First-principles data

We ran optB88-vdW//r2SCAN+rVV10 on the reaction [C2H3O2]* + Ru(EtCp)(NC4H4) → EtCp* + [C2H3O2]Ru(NC4H4) (Ru(EtCp)(NC4H4) = (ethylcyclopentadienyl)(pyrrolyl)ruthenium) at a full inhibitor layer of acetic acid (bound by AcOH + OH* → C2H3O2* + H2O; 3.4 per nm²), less one molecule per cell, on amorphous SiO2 with 4.1×10¹⁴ OH/cm² (1.45 nm² cell) (remark: not checked against measurements; from a constrained structure, not a true saddle; one patch of a glass that a learned potential made; the slab has a lower form) and found that its transition-state energy (relative to the separated reactants) is 1.98 eV and its activation barrier (from the adsorbed state) is 3.29 eV.